When magnesium grain-boundary diffusion along the CSL Σ5 (210)[001] symmetric tilt boundary in face-centred cubic copper is calculated with RPBE (remark: the same calculation in r2SCAN missed its lab check), the segregation energy relative to the most stable site in bulk Cu (negative = favourable) is -0.60 eV.
We ran r2SCAN on N diffusion along the coincidence interface of Cu(111) with N-terminated WC-type TaN(0001) (4:3 heterointerface supercell, azimuthal angle 30°, misfit strain of -0.6% and -0.6% accommodated in TaN) (remark: this method missed its lab check; an idealized interface) and found that its segregation energy relative to the most stable site in bulk Cu (negative = favourable) is -0.06 eV.
When Ga diffusion along the coincidence interface of Cu(111) with β-Si3N4(0001) (matched at 9:1 surface cells, rotated by 0°, Si3N4 strained by -0.3% and -0.3%) is calculated with PBEsol (remark: the same calculation in r2SCAN missed its lab check; an idealized interface), the segregation energy relative to the most stable site in bulk Cu (negative = favourable) is -0.17 eV.
We ran RPBE+D4 on Mn diffusion along the coincidence interface of Cu(111) with two sheets of 2H-MoS2 (matched at 19:12 surface cells, rotated by 6.6°, MoS2 strained by -0.2% and -0.2%) (remark: the same calculation in r2SCAN missed its lab check; an idealized interface) and found that its segregation energy relative to the most stable site in bulk Cu (negative = favourable) is -0.08 eV.
When Cl diffusion along the coincidence interface of Cu(111) with O-terminated α-quartz SiO2(0001) (matched at 4:1 surface cells, rotated by 0°, SiO2 strained by 2.8% and 2.8%) is calculated with r2SCAN (remark: this method missed its lab check; an idealized interface), the segregation energy relative to the most stable site in bulk Cu (negative = favourable) is -2.38 eV.
We ran r2SCAN on Cl diffusion along the coincidence interface of Cu(111) with Al-terminated wurtzite AlN(0001) (13:9 heterointerface supercell, azimuthal angle 13.9°, misfit strain of -2.2% and -2.2% accommodated in AlN) (remark: this method missed its lab check; an idealized interface) and found that its segregation energy relative to the most stable site in bulk Cu (negative = favourable) is -1.87 eV.
We ran r2SCAN on in-plane Pt diffusion along the coincidence interface between Cu(111) and Si-terminated 3C-SiC(111) (13:9 heterointerface supercell, azimuthal angle 13.9°, misfit strain of -1.4% and -1.4% accommodated in SiC) (remark: this method missed its lab check; an idealized interface) and found that its segregation energy relative to the most stable site in bulk Cu (negative = favourable) is -0.50 eV.